Task: estimate the r²SCAN+D3(BJ)-ATM result for ScCu₃In₂O₆ [C2/m, No. 12] (remark: doubtful).
Answer: hole conductivity effective mass (directional harmonic mean) 2.826 m0

Task: estimate the LDA result for Sc2AlGaO6 [R3] (remark: doubtful).
Answer: hole conductivity effective mass (directional harmonic mean) 1.984 m0

Task: estimate the r²SCAN+D3(BJ) result for a free-standing 2D crystal of Th₂SeS₅ [Pm, No. 6] (1-layer).
Answer: hole conductivity effective mass (directional harmonic mean) 0.717 m0

Task: estimate the PW91 result for Ba3PbS2O10 [Cm] (remark: doubtful).
Answer: hole conductivity effective mass (directional harmonic mean) 2.622 m0

Q: What does PBE give for B₂CSe [R3m, No. 160]?
A: The hole conductivity effective mass (directional harmonic mean) is 0.360 m0.

Q: What does mBJ give for In₆P₄SbAs [Cm, No. 8]?
A: The hole conductivity effective mass (directional harmonic mean) is 0.182 m0.

Q: What does LDA give for a free-standing 2D crystal of ZrAsBr [P3m1, No. 156] (3-layer) (remark: doubtful)?
A: The hole conductivity effective mass (directional harmonic mean) is 0.831 m0.

Task: estimate the LDA result for MgCdZn₂O₄ [Amm2, No. 38].
Answer: hole conductivity effective mass (directional harmonic mean) 0.533 m0, Hill shear modulus 23.46 GPa, Young's modulus (Voigt–Reuss–Hill average) 66.23 GPa, frequency of the highest optical mode at Γ in the computed cell 606.3 cm⁻¹ and ΔE_mix vs. Cmmm MgZnO₂ and Cmmm CdZnO₂ 13.45 meV/atom

Q: What does PBE+D3(BJ) give for MgGeO3 [Cm] (remark: doubtful: the gap is so narrow that the bands may be inverted)?
A: The hole conductivity effective mass (directional harmonic mean) is 4.180 m0.

Q: What does PBEsol give for Sn₂GeSeTe₂ [P3m1, No. 156] (remark: doubtful)?
A: The hole conductivity effective mass (directional harmonic mean) is 0.263 m0.

Q: What does PBE give for ScGaBi2O6 [R3] (remark: doubtful)?
A: The hole conductivity effective mass (directional harmonic mean) is 1.957 m0.

Q: What does PBE+D3(BJ) give for In₃Sb₃SeS₈ [Cm, No. 8] (remark: doubtful)?
A: The hole conductivity effective mass (directional harmonic mean) is 0.851 m0.

Q: What does LDA give for a free-standing 2D crystal of Pd₃P₂S₈ (palladium thiophosphate) [P3̄m1, No. 164] (2-layer)?
A: The hole conductivity effective mass (directional harmonic mean) is 1.143 m0.

Q: What does PBE give for a free-standing 2D crystal of Ge₈Te₅Se₃?
A: The hole conductivity effective mass (directional harmonic mean) is 0.203 m0 and the enthalpy of mixing from the two-dimensional end members GeTe and GeSe of the same structure type is 6.444 meV/atom.

Task: estimate the revPBE result for NaBiZrTiO6 [Cm] (remark: doubtful).
Answer: hole conductivity effective mass (directional harmonic mean) 1.784 m0

Q: What does PBE+D3(BJ) give for InGa₂Al₂P₅ [Pm, No. 6]?
A: The hole conductivity effective mass (directional harmonic mean) is 0.287 m0.

Task: estimate the PBE result for Cs₂BrI [P4/mmm, No. 123] (remark: doubtful).
Answer: hole conductivity effective mass (directional harmonic mean) 1.269 m0

Task: estimate the PBEsol result for PbGeSi₄N₈ [Pm, No. 6] (remark: doubtful).
Answer: hole conductivity effective mass (directional harmonic mean) 2.671 m0

Q: What does PBEsol give for Al3InAsSb3 [R3m]?
A: The hole conductivity effective mass (directional harmonic mean) is 0.151 m0, the Hill shear modulus is 27.95 GPa, the Young's modulus (Voigt–Reuss–Hill average) is 71.57 GPa, the frequency of the highest optical mode at Γ in the computed cell is 329.9 cm⁻¹ and the ΔE_mix vs. P4̄3m Al₄AsSb₃ and P4̄3m In₄AsSb₃ is 6.070 meV/atom.

Task: estimate the PBE+D3(BJ) result for a sheet of In4Se3S [Pmn21] (2 layers) (remark: doubtful).
Answer: hole conductivity effective mass (directional harmonic mean) 2.544 m0

Q: What does WC give for K₂Pd₃Te₄ [Fddd, No. 70]?
A: The hole conductivity effective mass (directional harmonic mean) is 0.705 m0.

Q: What does PBEsol give for Ga₄Sc₂AlInO₁₂ [P1, No. 1]?
A: The hole conductivity effective mass (directional harmonic mean) is 5.096 m0, the Hill shear modulus is 54.86 GPa, the Young's modulus (Voigt–Reuss–Hill average) is 146.9 GPa, the frequency of the highest optical mode at Γ in the computed cell is 748.7 cm⁻¹ and the ΔE_mix vs. P1 Ga₂ScAlO₆ and P1 Ga₂ScInO₆ is -16.50 meV/atom.

Q: What does LDA give for W2MoS5Se [Cm]?
A: The hole conductivity effective mass (directional harmonic mean) is 0.677 m0.

Task: estimate the PBE+D3(BJ) result for a sheet of BiSbSeTe2 [C2/m] (2 layers).
Answer: hole conductivity effective mass (directional harmonic mean) 0.284 m0

Q: What does PBEsol give for Mg₂Zn₂SeTe₃ [Pm, No. 6]?
A: The hole conductivity effective mass (directional harmonic mean) is 0.280 m0, the Hill shear modulus is 16.63 GPa, the Young's modulus (Voigt–Reuss–Hill average) is 44.28 GPa and the frequency of the highest optical mode at Γ in the computed cell is 294.3 cm⁻¹.

Q: What does RPBE give for Rb2CdHgF6 [Fm-3m] (remark: doubtful)?
A: The hole conductivity effective mass (directional harmonic mean) is 0.993 m0.

Task: estimate the PBE result for Cs₃Rb₃O₂Br₂ [Fmmm, No. 69] (remark: doubtful: the gap is so narrow that the bands may be inverted).
Answer: hole conductivity effective mass (directional harmonic mean) 0.814 m0

Q: What does PBE+D3(BJ) give for Ga₂TeSe [P3m1, No. 156]?
A: The hole conductivity effective mass (directional harmonic mean) is 0.119 m0, the Hill shear modulus is 18.76 GPa, the Young's modulus (Voigt–Reuss–Hill average) is 46.41 GPa, the C11 is 80.91 GPa and the C12 is 22.38 GPa.

Q: What does PBE give for TiSnSi2O8 [P3m1] (remark: doubtful)?
A: The hole conductivity effective mass (directional harmonic mean) is 1.674 m0.

Q: What does r2SCAN give for a free-standing 2D crystal of Zn₃PbSi₂Cl₁₈?
A: The hole conductivity effective mass (directional harmonic mean) is 2.451 m0.

Q: What does rSCAN give for LuScTa2O8 [Cm]?
A: The hole conductivity effective mass (directional harmonic mean) is 7.787 m0.

Q: What does rev-vdW-DF2 give for a free-standing 2D crystal of WMoTe₄ [Pmma, No. 51] (3-layer) (remark: doubtful)?
A: The hole conductivity effective mass (directional harmonic mean) is 2.064 m0.